Simulation summary

- NaMg4AlP4 in C2/m: r²SCAN average volume per atom 19.9 Å³ per atom
- SrAcPt2Sb2 in P-3m1, trigonal: r²SCAN average volume per atom 27.4 Å³ per atom
- Li2Si3B2O10 in C2: r²SCAN average volume per atom 10.1 Å³ per atom
- BaTi3Bi4 in Fmmm, orthorhombic: r²SCAN average volume per atom 26.6 Å³ per atom
- CsCuMgS2 in I-4m2, tetragonal: r2SCAN+rVV10 average volume per atom 23.1 Å³ per atom
- PaON in F-43m: r²SCAN average volume per atom 13.1 Å³ per atom
- NaLiCl2 in Fd-3m, cubic: r2SCAN+rVV10 average volume per atom 18.9 Å³ per atom
- AgIr2S4 in Fd-3m, cubic: GGA-PBEsol average volume per atom 18.1 Å³ per atom
- Sr3NiC6 in P6_3/m, hexagonal: r²SCAN average volume per atom 19.7 Å³ per atom
- ThCuBiO in P4/nmm, tetragonal: r²SCAN average volume per atom 19.7 Å³ per atom
- Li2Hg2Te3 in I-4m2, tetragonal: r2SCAN+rVV10 average volume per atom 29.7 Å³ per atom
- KCaMg3Bi3 in P-6, hexagonal: r2SCAN+rVV10 average volume per atom 36.2 Å³ per atom